Calculated properties

gas-phase reaction Ru(C2H5)Cp(CO)2 + SiF(OH)(OSiH3)2 → Ru(OSiF(OSiH3)2)Cp(CO)2 + C2H6, second reactant: a molecular model of a silanol beside a fluoride; surface modeled: silica
functional: PBE0-D3(BJ)//ωB97X-D3(BJ)
remark: not checked against measurements; one step's saddle wasn't found in DFT
enthalpy of the singlet transition state for step 1 of 2 relative to the separated reactants at 298 K: 112.4 kJ/mol

gas-phase ligand exchange Ir(hfac)(CO)2 + Zn(C2H5)2 → Ir(C2H5)(CO)2 + Zn(C2H5)(hfac), hfac: hexafluoroacetylacetonate
functional: r²SCAN-D4//ωB97X-D3(BJ)
remark: not checked against measurements; DFT didn't confirm the whole path; the saddle lies below the separated products; part of the path wasn't followed, so the barrier may be higher
298 K enthalpy of the transition structure on the singlet PES relative to infinitely separated reactants: 11.2 kJ/mol

bimolecular gas-phase exchange ReF₆ + AlH(CH₃)₂ → ReHF₅ + Al(CH₃)₂F
functional: PBE0-D3(BJ)//ωB97X-D3(BJ)
remark: not checked against measurements; strong spin-orbit coupling is left out
doublet-path TS enthalpy at 298 K, elementary step 1 of 2, from separated reactants: -10.5 kJ/mol

RuCl₂(CO)₃ + SiCl₂ → Ru(SiCl₃)Cl(CO)₃ (insertion, gas phase)
functional: r²SCAN-D4//ωB97X-D3(BJ) (ωB97X-V for some structures)
remark: the same calculation in ωB97M-V missed its lab check on activation energies
enthalpy of the singlet transition state for step 2 of 2 relative to the separated reactants at 298 K: -219.9 kJ/mol

the gas-phase protolysis Rh(CH2CHCH2)(CO)2 + PH3 → Rh(PH2)(CO)2 + CH3CHCH2
functional: CCSD(T)//ωB97X-D3(BJ)
remark: the same calculation in ωB97M-V missed its lab check on activation energies; its basis overbinds saddles with such heavy atoms, so the barrier is probably too low
enthalpy of the singlet transition state for step 1 of 2 relative to the separated reactants at 298 K: 37.9 kJ/mol

gas-phase reaction of (acac)Ir(cod) with SiHCl₃ to form Ir(SiCl₃)(cod) and enolic acetylacetone, Hacac: acetylacetone (enol), acac: acetylacetonate, cod: 1,5-cyclooctadiene
functional: ωB97M-V//ωB97X-D3(BJ)
remark: not checked against measurements
enthalpy of the singlet transition state for step 1 of 2 relative to the separated reactants at 298 K: 16.9 kJ/mol

the gas-phase ligand exchange WO(CH3)3F + Al(CH3)3 → WO(CH3)4 + Al(CH3)2F
functional: PBE0-D3(BJ)//ωB97X-D3(BJ)
remark: not checked against measurements; a lower saddle may exist
enthalpy of the singlet transition state for step 2 of 2 relative to the separated reactants at 298 K: -18.5 kJ/mol

gas-phase protolysis Ru(CH3)Cp(CO)2 + CH3OH → Ru(CH3O)Cp(CO)2 + CH4
functional: PBE0-D3(BJ)//ωB97X-D3(BJ)
remark: the same calculation in ωB97M-V missed its lab check on activation energies
enthalpy of the singlet transition state for step 2 of 2 relative to the separated reactants at 298 K: 66.7 kJ/mol

bimolecular gas-phase exchange ReF₆ + AlI₃ → ReF₅I + AlFI₂
functional: PW6B95-D3(BJ)//ωB97X-D3(BJ)
remark: not checked against measurements; strong spin-orbit coupling is left out
doublet-path TS enthalpy at 298 K, elementary step 1 of 2, from separated reactants: -0.9 kJ/mol

bimolecular gas-phase exchange MoOF₄ + BCl₃ → MoOClF₃ + BCl₂F
functional: CCSD(T)//ωB97X-D3(BJ)
remark: not checked against measurements; its basis overbinds saddles with such heavy atoms, so the barrier is probably too low
enthalpy of the singlet transition state for step 2 of 2 relative to the separated reactants at 298 K: 5.1 kJ/mol

gas-phase ligand exchange PtH(MeCp)(CH3)2 + AlH3 → PtH2(MeCp)(CH3) + AlH2(CH3)
functional: PW6B95-D3(BJ)//ωB97X-D3(BJ)
remark: not checked against measurements
enthalpy of the singlet transition state for step 2 of 2 relative to the separated reactants at 298 K: -30.6 kJ/mol

gas-phase protolysis Ru(Me-amd)2(CO)2 + HI → Ru(Me-amd)I(CO)2 + HMe-amd, HMe-amd: N,N'-dimethylacetamidine, Me-amd: N,N'-dimethylacetamidinate
functional: PBE0-D3(BJ)//ωB97X-D3(BJ)
remark: the same calculation in ωB97M-V missed its lab check on activation energies
enthalpy of the singlet transition state for step 2 of 2 relative to the separated reactants at 298 K: -52.6 kJ/mol

the gas-phase oxygen transfer Ir(CH2CHCH2)(CO)3 + N2O → IrO(CH2CHCH2)(CO)3 + N2
functional: PW6B95-D3(BJ)//ωB97X-D3(BJ)
remark: the same calculation in ωB97M-V missed its lab check on activation energies; a far lower saddle may exist
enthalpy of the singlet transition state for step 1 of 2 relative to the separated reactants at 298 K: 184.1 kJ/mol

the gas-phase ligand exchange Ti(N(CH3)2)4 + SiH2Cl2 → TiH(N(CH3)2)3 + SiHCl2N(CH3)2
functional: PW6B95-D3(BJ)//ωB97X-D3(BJ)
remark: not checked against measurements
enthalpy of the singlet transition state for step 1 of 2 relative to the separated reactants at 298 K: -14.3 kJ/mol

gas-phase ligand transfer Nb(N(CH₃)₂)5 + BH₃ -> NbH(N(CH₃)₂)4 + BH₂N(CH₃)₂
functional: PW6B95-D3(BJ)//ωB97X-D3(BJ)
remark: not checked against measurements
enthalpy of the singlet transition state for step 2 of 2 relative to the separated reactants at 298 K: -119.7 kJ/mol

gas-phase ligand exchange Sc(Me-amd)3 + BH3 → ScH(Me-amd)2 + BH2N(C(CH3)(NCH3))(CH3), Me-amd: N,N'-dimethylacetamidinate
functional: PBE0-D3(BJ)//ωB97X-D3(BJ)
remark: not checked against measurements; a lower saddle may exist
enthalpy of the singlet transition state for step 1 of 2 relative to the separated reactants at 298 K: -10.3 kJ/mol

Ru(CH₂CHCH₂)₂(cod)(g) + BH₃(g) → RuH(CH₂CHCH₂)(cod)(g) + BH₂CH₂CHCH₂(g), cod: 1,5-cyclooctadiene
functional: PBE0-D3(BJ)//ωB97X-D3(BJ)
remark: not checked against measurements; one step's saddle wasn't found in DFT
enthalpy of the singlet transition state for step 1 of 2 relative to the separated reactants at 298 K: 30.2 kJ/mol

gas-phase ligand transfer Ta(N(CH₃)₂)5 + BH₃ -> TaH(N(CH₃)₂)4 + BH₂N(CH₃)₂
functional: PW6B95-D3(BJ)//ωB97X-D3(BJ)
remark: not checked against measurements
enthalpy of the singlet transition state for step 2 of 2 relative to the separated reactants at 298 K: -111.5 kJ/mol

bimolecular gas-phase exchange WOF₄ + In(CH₃)₃ → WO(CH₃)F₃ + In(CH₃)₂F
functional: PW6B95-D3(BJ)//ωB97X-D3(BJ)
remark: not checked against measurements
enthalpy of the singlet transition state for step 2 of 2 relative to the separated reactants at 298 K: 4.3 kJ/mol

gas-phase reaction SiH₂INH₂ + NH₃ → SiH₂(NH₂)₂ + HI
functional: PW6B95-D3(BJ)//ωB97X-D3(BJ)
remark: the same calculation in ωB97M-V missed its lab check on activation energies; a lower saddle may exist
enthalpy of the singlet transition state for step 2 of 2 relative to the separated reactants at 298 K: 8.4 kJ/mol

the gas-phase oxidative addition Ru(CH2CHCH2)2 + Si2H6 → Ru(CH2CHCH2)2(SiH3)2
functional: PBE0-D3(BJ)//ωB97X-D3(BJ)
remark: the same calculation in ωB97M-V missed its lab check on activation energies
enthalpy of the singlet transition state for step 2 of 2 relative to the separated reactants at 298 K: -129.2 kJ/mol

bimolecular gas-phase exchange Rh(CH₂CHCH₂)₃ + TiCl₄ → Rh(CH₂CHCH₂)₂Cl + Ti(CH₂CHCH₂)Cl₃
functional: ωB97M-V//ωB97X-D3(BJ)
remark: not checked against measurements; part of the path wasn't followed, so the barrier may be higher; a lower saddle may exist
enthalpy of the singlet transition state for step 2 of 2 relative to the separated reactants at 298 K: 43.0 kJ/mol

gas-phase proton-transfer ligand exchange between Si(CH₃)₃(N(CH₃)₂) and HBr forming SiBr(CH₃)₃ + HN(CH₃)₂
functional: r²SCAN-D4//ωB97X-D3(BJ)
remark: the same calculation in ωB97M-V missed its lab check on activation energies
enthalpy of the singlet transition state for step 2 of 2 relative to the separated reactants at 298 K: 0.9 kJ/mol

the gas-phase ligand exchange RhF6 + SiCl4 → RhClF5 + SiCl3F
functional: PW6B95-D3(BJ)//ωB97X-D3(BJ)
remark: not checked against measurements
transition-state enthalpy at 298 K relative to the separated reactants, quartet path, step 1 of 2: -52.6 kJ/mol

gas-phase protolysis Ru(C2H5)Cp(CO)2 + H2O2 → Ru(OOH)Cp(CO)2 + C2H6
functional: r²SCAN-D4//ωB97X-D3(BJ)
remark: the same calculation in ωB97M-V missed its lab check on activation energies
enthalpy of the singlet transition state for step 2 of 2 relative to the separated reactants at 298 K: 55.6 kJ/mol

gas-phase silylation Ir(hfac)(CO)2 + Si2H6 → Ir(SiH3)(CO)2 + SiH3OC(CF3)(CHC(CF3)(O)), hfac: hexafluoroacetylacetonate
functional: PW6B95-D3(BJ)//ωB97X-D3(BJ)
remark: not checked against measurements
enthalpy of the singlet transition state for step 2 of 2 relative to the separated reactants at 298 K: 53.9 kJ/mol